Cu (copper) (Fm3̄m), decohesion at a (111) layer of aluminum atoms substituting for copper, 2.01 Al atoms/nm² (1 per 9 primitive surface cells), charge-neutral supercell, cleaved between atomic layers 2.06 Å apart by DFT-r2SCAN (remark: not checked against measurements) → change in unrelaxed cleavage energy per Al atom with respect to the pristine crystal -0.17 eV, theoretical cohesive strength for rigid-block separation 22.0 GPa, relative change in cohesive strength (peak traction) vs. the pure crystal -0.8 %